Calculated properties

LiFeSn2O6 in C2/c, (001) surface, 5.5 Å film by PBEsol+DMFT (remark: not the ground state) -> computed VBM–CBM gap 2.77 eV
Ta2AuAl, (110)-cut slab, t ≈ 8 Å, outermost Al atoms replaced with Sn by SG4 -> computed VBM–CBM gap 0.00 eV
Ti4BiSb3 in R3, No. 146 by HSE12s -> computed VBM–CBM gap 0.00 eV
Ba2Zn(101) slab in I4/mcm, No. 140, 8.2 Å thick film by LDA -> computed VBM–CBM gap 0.00 eV
Pd3CuIn2 in P4/mmm, No. 123 by r²SCAN+SOC -> computed VBM–CBM gap 0.00 eV
Ti2Mo(001) slab in I4/mmm, No. 139, 18.9 Å thick film by HSE06 -> computed VBM–CBM gap 0.00 eV
Pd5Sn in R32, No. 155 by HISS+SOC -> computed VBM–CBM gap 0.00 eV
Zr2O(11-20) slab in P-3m1, No. 164, 6.5 Å thick film by HSE12 -> computed VBM–CBM gap 0.00 eV
Hf5Fe4Pd(101) slab in P4/mmm, No. 123, 12.1 Å thick film by HSE06 -> computed VBM–CBM gap 0.00 eV
TaMoAs4 in P2/m by mBEEF -> computed VBM–CBM gap 0.00 eV
D019 WIr3 in P63/mmc, (10-10) surface, 19.0 Å film by HSE06 -> computed VBM–CBM gap 0.00 eV
Y3Sc7(100) slab in C2/m, No. 12, 8.3 Å thick film by HISS -> computed VBM–CBM gap 0.00 eV